At the LDA level, Ba2TiGeO6 (Fm-3m) (remark: doubtful) shows an electron effective mass m* of 0.75 m_e.

At the rVV10 level, HgAlSI (P3m1) shows an electron effective mass m* of 0.22 m_e.